Within PET-OMat-S (machine-learned potential), a (010)-oriented surface of Zr$_{2}$NiSi$_{2}$ (C2/m, #12) (5.8-Å-thick slab) is found to have a γ$_{surf}$ of 2.18 J/m^2.

Within HSE06 hybrid DFT, a (001)-oriented surface of MnPt$_{3}$Cu (Cmcm, #63) (7.7-Å-thick slab) (remark: not the ground state) is found to have an electronic DOS in a window of about ±0.2 eV centered on the Fermi energy of 0.362 states/eV per atom, a spin polarisation near the Fermi level of -4.14 % and a maximum spin magnetic moment on a single atom of 4.531 Bohr magnetons.

The $\mathrm{Va_{Ge}}$ (q = 0) defect in Sr$_{2}$Pd$_{3}$Ge (R-3m, #166) (24-atom supercell, referenced to the pure elements) was studied in DFT (PBEsol), where its formation enthalpy equals 2.40 eV.

Within r2SCAN+D3(BJ)-ATM+SOC, the $\mathrm{Bi_{Zr}}$ (q = 0) defect in ZrBi (P2$_{1}$3, #198) (32-site supercell, μ_Zr at the Zr-rich limit) (remark: doubtful: it includes the strain energy of another functional's geometry) is found to have a formation enthalpy of 3.38 eV.

The $\mathrm{In_{Y}}$ (q = 0) defect in YInGeS$_{4}$ (P2$_{1}$, #4) (28 atoms/cell) was studied in DD-RSH-CAM, where its computed maximum bandgap in the neighbourhood of the Fermi energy equals 1.756 eV and its computed E$_{LUMO}$ − E$_{HOMO}$ equals 1.756 eV.

Within HSE06 hybrid DFT, a (110)-oriented surface of PtNiSb$_{4}$ (P2/m, #10) (6.3-Å-thick slab) (remark: doubtful: it includes the strain energy of another functional's geometry) is found to have a γ$_{surf}$ of 0.62 J/m^2.

The $\mathrm{In_{Sb}}$ defect in Y$_{2}$Pd$_{6}$Sb$_{3}$ (P31m, #157) (1-in-9 replacement) was studied in HSE06 hybrid DFT (remark: doubtful: it includes the strain energy of another functional's geometry), where its ΔE$_{sub}$ equals 0.55 eV.

Within PET-OMat-S (machine-learned potential), Hf$_{6}$RuS (P-1, #2) is found to have a mean atomic volume of 20.4 Å³ per atom.

Within HSE06 hybrid DFT, the $\mathrm{Si_{Ga}}$ defect in Co$_{2}$Ga$_{2}$Ge (P-3m1, #164) (1-in-12 replacement) (remark: doubtful: it includes the strain energy of another functional's geometry) is found to have a ΔE$_{sub}$ of -0.35 eV.

Within HSE06 hybrid DFT, a (110)-oriented surface of Ga$_{3}$PAs$_{2}$ (C222$_{1}$, #20) (10.6-Å-thick slab) is found to have an electron affinity of 3.72 eV.

A (001)-oriented surface of ordered Ta$_{0.25}$Nb$_{0.75}$O$_{2}$ (Immm, #71) (7.0-Å-thick slab) was studied in HSE06 hybrid DFT (remark: doubtful: it includes the strain energy of another functional's geometry), where its γ$_{surf}$ equals 1.16 J/m^2.

Within PET-OMat-S (machine-learned potential), the $\mathrm{Sb_{Ga}}$ defect in rock-salt gallium mononitride (1-in-27 replacement) is found to have a ΔE$_{sub}$ of 2.31 eV.

Within DFT-LDA, Sc$_{2}$SbAsO$_{6}$ (Pm, #6) (remark: doubtful: it includes the strain energy of another functional's geometry) is found to have an alloy formation enthalpy from the R3m parent compounds ScAsO$_{3}$ and ScSbO$_{3}$ of 2.800 meV/atom.

Within r2SCAN meta-GGA, a (001)-oriented surface of Tl$_{2}$CdGeS$_{4}$ (I-42m, #121) (16.2-Å-thick slab) (remark: doubtful) is found to have a workfunction of 5.56 eV.

Within PET-MAD-S 1.6 (machine-learned potential), SrIrSi (P213) is found to have a mean atomic volume of 22.6 Å³ per atom.

Within DFT (PBEsol), N substituting for S (site 8 of 9) in a sheet of W2Mo3S9Se (11.1% N) (remark: doubtful) is found to have a workfunction of 5.72 eV.